phi-In2Ag, Ir_Ag center, 1 in 8 / HSE / substitution energy E_sub: -0.64 eV
Ni3Ta, (0001) thin film, about 13 Å thick / LDA / WF: 5.26 eV
SnSi5CGe5 in Cm, neutral Ge-on-Si antisite (site 5 of 5), 36-atom cell / r²SCAN+SOC / electronic density of states near the Fermi level (within about 0.4 eV): 0.077 states/eV per atom
Mg3S2Se(010) slab in Immm, 13.2 Å film / GGA-PBEsol / computed VBM–CBM gap: 2.05 eV
Pd2PtF9 in P321 / r²SCAN (remark: doubtful: it includes the strain energy of another functional's geometry) / enthalpy of formation: -1.35 eV per atom
ZrGe3 in Cmcm, (001) surface, 11.5 Å film / PET-OMat-S (machine-learned potential) / specific surface energy: 0.90 J/m^2
SnCuPd4 in C2/m / HSE / computed VBM–CBM gap: 0.00 eV
SnPb3S3Se(11-20) slab in R3m, 8.4 Å film / HISS+SOC (remark: doubtful: it includes the strain energy of another functional's geometry) / specific surface energy: 0.10 J/m^2
AlCr in Imma / GGA-PBEsol / electronic density of states near the Fermi level (within about 0.2 eV): 0.810 states/eV per atom / ⟨vF⟩: 2.883 10⁵ m/s
OsFrF6 in R-3 / GGA-PBEsol / lowest zone-center optical phonon frequency (negative if imaginary): 38.63 cm-1
Zr2HfS4Se2 in P-3m1, Br_Se center, 1 in 8 / rVV10 (remark: doubtful) / computed largest eigenvalue gap in the neighborhood of the Fermi level: 0.421 eV
TaVGe in Pnma / r²SCAN+SOC / electronic density of states near the Fermi level (within about 0.4 eV): 0.414 states/eV per atom
ZnCd2SeTe2 in I-4m2, neutral V_Zn center, 30-atom cell, from the pure elements / HSE (remark: doubtful: it includes the strain energy of another functional's geometry) / E_f: 3.51 eV
Cu4RhSc in F-43m, neutral Sc_Rh center, 24-atom cell / r²SCAN / mean radial shift ⟨Δr⟩ of the defect's first neighbours (negative if inward): 0.031 Å / maximum displacement of a host atom from its unrelaxed position: 0.148 Å
Ga2B4As3Sb3 in P3m1, neutral V_As center (next to 1 B), 36-atom cell / PBEsol+D3(BJ) / maximum local spin moment: 0.483 μ_B
Hf3NiSi3 in C2/m, Co substituting for Ni, 1 in 6 / GGA-PBEsol / substitution energy E_sub: 0.16 eV
TiCsO6I in P312 / vdW-DF2 (remark: doubtful: it includes the strain energy of another functional's geometry) / enthalpy of formation: -1.66 eV per atom
VMo2, (010) film, about 11 Å thick ({110} on the underlying cubic axes) / r²SCAN / electronic density of states near the Fermi level (within about 0.2 eV): 0.812 states/eV per atom
Ga6N5Sb in Pm, neutral Cu interstitial, 24-atom cell / r²SCAN / maximum displacement of a host atom from its unrelaxed position: 0.891 Å
Ga6Ag5Mg in C2/m, neutral Mg_Ag center (next to 6 Ag and 6 Ga), 36-atom cell, from the pure elements / GGA-PBEsol / E_f: -0.32 eV
Ga2Ag2S3Te in C2, Sn_Ga center, 1 in 8 / LDA (remark: doubtful) / computed largest eigenvalue gap in the neighborhood of the Fermi level: 0.342 eV
Al8NiY2 in P4/mmm, neutral V_Al center (site 2 of 3), 33-atom cell, from the pure elements / r²SCAN / E_f: 1.58 eV
Al3Ti in I4/mmm, Mg_Ti center (site 1 of 2), 25% Mg / LDA (VWN) / electronic density of states near the Fermi level (within about 0.4 eV): 0.448 states/eV per atom
matlockite-type BaFI in P4/nmm, S_F center, 1 in 8 / GGA-PBEsol / computed largest eigenvalue gap in the neighborhood of the Fermi level: 2.922 eV / computed HOMO-LUMO energy gap ΔEHL: 0.000 eV